First-principles data

With PBE+D3(BJ), we obtain for a 2D slab of ZrSeTe (remark: doubtful) an electron affinity of 5.15 eV. With PBE+D3(BJ), we obtain for a 2D slab of plumbous iodide (PbI<sub>2</sub>) an electron affinity of 3.74 eV. Calculations on a sheet of SnSSe (two layers, parallel, Se over S) with PBEsol+D3 (remark: doubtful) yield an electron affinity of 5.68 eV. Calculations on a sheet of Sb2Se2Te (two layers, turned 180°, Se over Sb) with PBE+D3 (remark: doubtful) yield an electron affinity of 3.95 eV. With HSE06, we obtain for a 2D slab of WSeTe (two layers, turned 180°, Te over Se) (remark: doubtful) an electron affinity of 4.40 eV. With MS2, we obtain for a 2D slab of Bi<sub>2</sub>SeTe<sub>2</sub> (two layers, parallel, Te over Se) (remark: doubtful) an electron affinity of 5.29 eV. With PBE+D3(BJ), we obtain for a sheet of InS (two layers, turned 180°, S over In) an electron affinity of 4.72 eV. Calculations on a sheet of CdInAlS4 (two layers, parallel, S over S) with r²SCAN+rVV10 (remark: doubtful) yield an electron affinity of 3.94 eV.